{"compound": "NaBaSF", "space_group": "P4/nmm", "method": "PBEsol", "electron effective mass [electron masses]": 0.37}
{"compound": "Fr4Ag3AuS4", "space_group": "C2/m", "method": "HISS+SOC", "calculated band gap [eV]": 2.93}